Formula, System, Method, Remark, Result
CH3N(CH2)CH3* → CH3N(CH2)CH2* + H* on Mo(110), -, optB88-vdW//rev-vdW-DF2, not checked against measurements, "reaction energy relative to isolated adsorbed species, without coadsorbate interactions -0.40 eV"
"model native oxide of Cu: Cu2O(100), bridging OH coverage 5.6 per nm²", "reaction O-H* + MoF6 → O-MoF5* + HF, 1.43 nm² cell", optB88-vdW//r2SCAN+rVV10, not checked against measurements; a structure isn't fully relaxed, "ΔE, separated reactants → separated products -1.21 eV; energy cost of desorbing the volatile by-product 0.57 eV"
amorphous phase of Ta3N5, "reaction Ta-N + H2O → Ta-OH + H-N of one molecule with one Ta-N bond, at one 1.91 Å bond picked as typical, with the attacked Ta bonded to 4 N, and the leaving N to 3 Ta at angles of 109° and 133° to the bond", r2SCAN on r2SCAN+rVV10 geometries, the same calculation in r2SCAN+rVV10 missed its lab check on reaction energies; a learned potential made the glass; other bonds change too; the search is unsure in glasses with a metal; the molecule splits at another bond first; the attacked bond doesn't fully break, E(product) − E(empty glass) − E(free molecule) -1.09 eV
otherwise clean Si(001)-(2×1) with a Ge top layer, "reaction SiH2* → SiH* + H* (decomposition of an adsorbed fragment; the group's H moves to a surface Ge atom that is two bonds from its site) bridging the two atoms of one dimer (Ge and Ge), 2.36 nm² cell", RPBE//r2SCAN+rVV10, not checked against measurements; the path was followed in a higher electronic state, "net energy change on reaction, ΔE 0.67 eV"